First-principles data

Within r2SCAN+rVV10, CePdP [#194] is found to have a volume per atom of 20.2 Å^3/atom.

The (010) surface of indium(I) chloride [#63] was studied in r2SCAN+rVV10, where its VBM depth below vacuum equals 4.34 eV.